Calculated properties

Compound, Method, Remark, Result
isolated Nb adatom at the A step of stepped Os(0001) (square microfacet), transition-state theory on RPBE with r²SCAN+rVV10's prefactor, the same calculation in r2SCAN+rVV10 missed its lab check on barriers, single-path rate of terrace migration by hopping at 25 °C 4100 s⁻¹; single-path rate of terrace migration by hopping at 100 °C 250000 s⁻¹; single-path rate of terrace migration by hopping at 250 °C 2.6e+07 s⁻¹; single-path rate of terrace migration by hopping at 400 °C 3.5e+08 s⁻¹
single Al adatom at an A-type step on Al(111) with Bi in every other edge site, transition-state theory on PBEsol with r²SCAN+rVV10's prefactor, "the same calculation in r2SCAN+rVV10 missed its lab check on barriers; the adatom is metastable, as it's lower once it enters or rearranges the surface; the added element's arrangement is assumed; only a scale, as the barrier is under 3 kT", single-path rate of terrace migration by hopping at 25 °C 4.3e+11 s⁻¹; single-path rate of terrace migration by hopping at 100 °C 6.7e+11 s⁻¹; single-path rate of terrace migration by hopping at 250 °C 1.1e+12 s⁻¹; single-path rate of terrace migration by hopping at 400 °C 1.5e+12 s⁻¹
a single Ti adatom at a B step (with a triangular microfacet) of Pd(111), transition-state theory on RPBE with PBEsol's prefactor, "the same calculation in r2SCAN+rVV10 missed its lab check on barriers; the adatom is metastable, as it's lower once it enters or rearranges the surface; the slab's magnetism may be an artefact; only a scale, as the barrier is under 3 kT", single-path rate of terrace migration by hopping at 25 °C 2.2e+11 s⁻¹; single-path rate of terrace migration by hopping at 100 °C 4e+11 s⁻¹; single-path rate of terrace migration by hopping at 250 °C 7.7e+11 s⁻¹; single-path rate of terrace migration by hopping at 400 °C 1.1e+12 s⁻¹
single Co atom adsorbed at the B step edge (triangular microfacet) of Ir(111), transition-state theory on RPBE with r²SCAN+rVV10's prefactor, the same calculation in r2SCAN+rVV10 missed its lab check on barriers, single-path rate of terrace migration by hopping at 25 °C 1.9e+08 s⁻¹; single-path rate of terrace migration by hopping at 100 °C 1.2e+09 s⁻¹; single-path rate of terrace migration by hopping at 250 °C 1e+10 s⁻¹; single-path rate of terrace migration by hopping at 400 °C 3.5e+10 s⁻¹
isolated Zr adatom at the A step of stepped Pt(111) (square microfacet), transition-state theory on PBEsol, "the same calculation in r2SCAN+rVV10 missed its lab check on barriers; the adatom is metastable, as it's lower once it enters or rearranges the surface; only a scale, as the barrier is under 3 kT", single-path rate of terrace migration by hopping at 400 °C 1.6e+11 s⁻¹
a single Zn adatom at a close-packed step of Nb(110), transition-state theory on r²SCAN+rVV10 with PBEsol's prefactor, this method missed its lab check on barriers; the program warned about an electronic state; the slab's magnetism may be an artefact, single-path rate of terrace migration by hopping at 25 °C 5.5e+09 s⁻¹; single-path rate of terrace migration by hopping at 100 °C 1.7e+10 s⁻¹; single-path rate of terrace migration by hopping at 250 °C 6e+10 s⁻¹
lone Fe adatom at a step of Ta(110) whose edge runs along a close-packed row, transition-state theory on RPBE with PBEsol's prefactor, the same calculation in r2SCAN+rVV10 missed its lab check on barriers, single-path rate of terrace migration by hopping at 25 °C 89000 s⁻¹; single-path rate of terrace migration by hopping at 100 °C 2.8e+06 s⁻¹; single-path rate of terrace migration by hopping at 250 °C 1.4e+08 s⁻¹; single-path rate of terrace migration by hopping at 400 °C 1.3e+09 s⁻¹
single Au atom adsorbed at the B step edge (triangular microfacet) of Co(0001), transition-state theory on RPBE, "the same calculation in r2SCAN+rVV10 missed its lab check on barriers; only a scale, as the barrier is under 3 kT", single-path rate of terrace migration by hopping at 25 °C 9e+10 s⁻¹; single-path rate of terrace migration by hopping at 100 °C 1.4e+11 s⁻¹; single-path rate of terrace migration by hopping at 250 °C 2.5e+11 s⁻¹; single-path rate of terrace migration by hopping at 400 °C 3.3e+11 s⁻¹